Simulation summary

Crystal, Symmetry, Functional, Result
Ti2PbC, P63/mmc, r2SCAN+rVV10, formation energy -0.71 eV per atom
antifluorite dimagnesium carbide, -, diffusion Monte Carlo on cohesion (with LDA's fixed nodes), atomisation energy per atom calculated with diffusion QMC 3.38 eV per atom
YbPdIn2, "Cmcm, orthorhombic", r2SCAN, bulk modulus K 75 GPa
Ca3AsCl3, "Pm-3m, cubic", r2SCAN, calculated energy gap 2.18 eV